Compound; Case; Method; Remark; Energy relative to the start at s = 0.11 Å [meV per 4-atom cell]; Energy relative to the start at s = 0.24 Å [meV per 4-atom cell]; Energy relative to the start at s = 0.39 Å [meV per 4-atom cell]; Energy relative to the start at s = 0.47 Å [meV per 4-atom cell]; Energy relative to the start at s = 0.58 Å [meV per 4-atom cell]
two-dimensional SnTe monolayer with the SnS-type lattice; at +4% biaxial strain, uniform polarization reversal at fixed lattice, s is the path length over all atoms; r²SCAN+rVV10; not checked against measurements; 8.7; 27.7; 37.5; 36.3; 33.8